Computed values

HSE06, as a correction to r2SCAN+rVV10 predicts that the (10-110) surface of Pb4SnTeS4 (space group R3m) (against: TiO2) has a HSE06 ionization potential of 4.02 eV and a HSE06 electron affinity of 3.57 eV.
HSE06 gives Rb2SeS (space group Cmcm) a theoretical energy band gap of 2.0 eV.
HSE06 predicts that YSbSe3 (space group R3m) has a theoretical energy band gap of 1.3 eV.
rev-vdW-DF2 gives Zr8WMo15O64 (space group Cm) a volume per atom of 16 Å³/atom.
r²SCAN gives the (102) face of LiSc2GaO (space group P4/mmm) a surface energy γ of 1.6 J/m2.
r2SCAN+rVV10 predicts that Sc5Hf5Ge6 (space group Amm2) has a density ρ of 8.48 g/cm^3, a decomposition energy ΔE_d (compound minus competing phases) of 24 meV per atom, an E_coh of 5.76 eV per atom and a N(E_F) of 0.39 per eV per atom.
r²SCAN gives NbFeB3 (space group Cmcm) a volume per atom of 9 Å³/atom.
r2SCAN+U gives Ca8La8Mn7Fe8TiO48 (space group P1) a volume per atom of 11 Å³/atom.